Calculated properties

| Formula | Symmetry | System | Theory | Remark | Result |
|---|---|---|---|---|---|
| a-In-Ga-O (cation ratio In:Ga = 1:2) | - | In atom (with a share of the trapped electrons; neighbours O at 2.14, 2.20, 2.28, 2.34, 2.53 and 2.62 Å; nearest metal In at 2.69 Å; 2.66 Å from the defect) at interstitial H (charge -1; as a hydroxyl; nearest metals Ga at 2.4 Å, Ga at 2.6 Å, In at 2.7 Å, Ga at 2.9 Å and In at 2.9 Å) | LAK on r2SCAN geometries | such values missed their lab check, which had only other elements; a learned potential made the glass; metals trap two of the electrons, and in HSE06 such forms are almost never as stable as charge +1; includes a lasting rearrangement of the glass | quadrupole coupling constant C_Q of ¹¹⁵In -339 MHz; asymmetry parameter of the nuclear quadrupole interaction 0.40 |
| reaction Ru(CH2CHCHCH2)(PhEt)* + O* → Ru(PhEt)* + CH2CHCHCH2O* on Ru(0001) | - | PhEt: ethylbenzene | RPBE//rev-vdW-DF2 | a bond is so stretched that an adsorbate may be little more than its pieces; the barrier may be far too high, as the path may not begin at the reactant's lowest pose; only an estimate, as no saddle converged | activation energy relative to the separately adsorbed reactants 2.47 eV |
| cubic Y2O3 | Ia-3 | Bi on Y's site, charge +1, spin 1/2, on the Y site with 6 O at a mean 2.28 Å, about S6 symmetry, nucleus: O with 4 Y at 2.24 to 2.33 Å, 4.7 Å from the atom with the most spin, mean of 6 alike | hybrid DFT (HSE06) | this charge is never the stable one | oxygen-17 hyperfine interaction tensor eigenvalue closest to zero -0.42 MHz; ¹⁷O A-tensor eigenvalue of intermediate magnitude -0.53 MHz; ¹⁷O principal hyperfine coupling constant (largest in magnitude) -2.87 MHz; core-polarization contribution to the ¹⁷O isotropic hyperfine coupling constant 0.64 MHz |
| NiSi2 | Fm-3m | Cu on Ni's site | optB86b-vdW on r2SCAN geometries | not checked against measurements | solution energy of Cu relative to bulk Cu and bulk Ni 1.82 eV |
| tetragonal strontium titanate | #140 | substitutional iridium on the titanium site, charge 0, spin 1/2, about C1 symmetry, nucleus: O with 1 Ir at 1.96 Å, 1 Ti at 1.99 Å and 2 Sr at 2.67 Å, 1.96 Å from the atom with the most spin | r2SCAN on HSE06 geometries | some of the distortion may be the host's own; in a test radical the isotropic part was over 25% off the all-electron value | isotropic ¹⁷O HFCC -10.9 MHz; A<sub>dip</sub>(¹⁷O) (A∥ = A<sub>iso</sub> + 2A_dip) -13.9 MHz |
| germanium dangling bond with two O back-bonds and one Ge back-bond near the GeO<sub>2</sub>/Ge(001) interface (model no. 2) | - | 1.1 Å into the amorphous GeO2 from interface 1, total charge 0, reaction: Ge-H → bare Ge + H on a nearby anion | hybrid DFT (HSE06) | one path at one site in one model; an end point may not be fully relaxed; the products have a lower arrangement; not checked against measurements | barrier height for the reverse reaction 0.11 eV; ΔE<sub>rxn</sub> 1.01 eV |
| amorphous In-Ga-Zn oxide (In:Ga:Zn = 2:1:1) | - | In atom (bonded to 6 O at 2.10 to 2.23 Å), defect-free, quenched sample 8 | HSE06 on r2SCAN geometries | such values missed their lab check, which had only other elements; a learned potential made the glass | quadrupole coupling constant C_Q of ¹¹⁵In -96 MHz |
| Si(100) 2×1 with both atoms of every dimer bearing one Br | - | etch step (*Si)2(*SiBr)SiBr + Cl(g) → (*Si)2SiBrCl + *SiBr• (Cl• breaking the Si-Si dimer bond), in-plane supercell area: 1.18 nm2 | transition-state theory on HSE06-D3(BJ)//r2SCAN+rVV10 with a ωB97M-V cluster correction | r2SCAN+rVV10 missed its lab check on barriers; a barrierless path may exist; semilocal DFT tends to lower or remove radicals' barriers; without the halogen atom's spin-orbit coupling | base-10 logarithm of the forward rate per unoccupied site in s⁻¹, from the gas at 1 Torr, 25 °C 0.2; base-10 logarithm of the forward rate per unoccupied site in s⁻¹, from the gas at 1 Torr, 250 °C 2.0; base-10 logarithm of the forward rate per unoccupied site in s⁻¹, from the gas at 1 Torr, 600 °C 3.0 |
| 4H-SiC | P63mc | Ni on Si's site, 4H polytype, hexagonal (h) Si site, charge -2, 2 unpaired electrons, no free-carrier scattering, 1e20 defects/cm³ | r2SCAN + T-matrix and Boltzmann transport | this method missed its lab check on dopants that give free carriers; the defect's scattering is probably a little low; leaves out scattering by the defect's spin or reorientation | average rate of phonon scattering by defects at 2 THz from bond-stiffness changes alone 0.52 ns⁻¹; average rate of phonon scattering by defects at 3 THz from bond-stiffness changes alone 3.0 ns⁻¹; average rate of phonon scattering by defects at 4 THz from bond-stiffness changes alone 13 ns⁻¹; average rate of phonon scattering by defects at 6 THz from bond-stiffness changes alone 150 ns⁻¹; average rate of phonon scattering by defects at 8 THz from bond-stiffness changes alone 150 ns⁻¹; average rate of phonon scattering by defects at 12 THz from bond-stiffness changes alone 92 ns⁻¹ |
| gaseous CuCl | - | name: copper monochloride | CCSD(T)//ωB97X-D3(BJ) | - | adiabatic electron affinity (AEA) 1.33 eV |
| Zr at the Σ13 (431)[-111] symmetric tilt grain boundary in fcc Cu | - | one solute atom per 0.98 nm² | DFT (PBEsol) | only its sign in r2SCAN was checked against measurements | change in Griffith work of interfacial separation per solute atom (Rice-Wang, negative if embrittling), solute kept at the site where cleavage finds it 0.93 eV |
| TiN(111)/orthorhombic Hf<sub>0.5</sub>Zr<sub>0.5</sub>O<sub>2</sub>/TiN(111) stack | - | Ti atom (bonded to 3 N at 2.04 to 2.10 Å and 2 O at 2.12 to 2.19 Å; 3.8 Å from the defect's centre; in the electrode's outer plane that the polarization points towards) at Cl on O's site (1.6 Å into the orthorhombic Hf0.5Zr0.5O2 from the electrode's outer plane that the polarization points towards) in a stack | PBEsol ΔSCF on r2SCAN geometries | atoms' shifts narrowly missed their lab check; one small model of the interface; includes a wider rearrangement of the stack; atoms move off their sites; the stack's own moments are left out | Ti 2p3/2 core-electron binding energy (CEBE) from the Fermi level, with one-line calibration to experiment 455.26 eV; Ti 2p BE shift vs. the mean BE inside the defect-free electrode -0.30 eV; ΔE<sub>init</sub>(Ti 2p) relative to the mean binding energy inside the electrode of the defect-free cell -0.20 eV; final-state shift ΔE<sub>final</sub>(Ti 2p) from the defect-free electrode-interior average -0.10 eV |